According to r2SCAN, a Si dangling bond (backed by three Si, a model of the Pb1 centre) near the interface of SiO2 on Si(001) (0.6 Å into the Si from interface 2, total charge +1, reaction: Si-H → bare Si + H in a nearby bond) (remark: one path at one site in one model; the same calculation in HSE06 missed its lab check) has an energy of the transition state relative to the neutral passivated site alone and a hole at the valence edge of Si of 2.51 eV and an energy of the final state relative to the neutral passivated site alone and a hole at the valence edge of Si of 1.87 eV.
According to HSE06, a Si dangling bond (backed by three Si, a model of the Pb1 centre) near the interface of Si4O5N2 on Si(001) (1.0 Å into the Si from interface 2, total charge +1, reaction: Si-H → bare Si + H in a nearby bond) (remark: one path at one site in one model; this method missed its lab check) has an energy of the transition state relative to the neutral passivated site alone and a hole at the valence edge of Si of 2.05 eV.
According to r2SCAN, near-interface Si dangling bond (back bonds: 2 Si, 1 O) in a HfO₂/SiO₂/Si(001) stack (0.5 Å into the Si from interface 4, the lower (001) face of Si against SiO2, total charge +1, reaction: Si-H → bare Si + H in a nearby bond) (remark: one path at one site in one model; the same calculation in HSE06 missed its lab check) has an energy of the transition state relative to the neutral passivated site alone and a hole at the valence edge of Si of 2.63 eV and an energy of the final state relative to the neutral passivated site alone and a hole at the valence edge of Si of 1.76 eV.